Computed values

## ordered Hg$_{0.75}$Cd$_{0.25}$S (I-42m, #121)
r²SCAN+rVV10 results
heat of formation: -0.34 eV/atom

## Tl$_4$Ni$_7$(PO$_4$)$_6$ (Cm, #8)
r²SCAN+U results
heat of formation: -1.94 eV/atom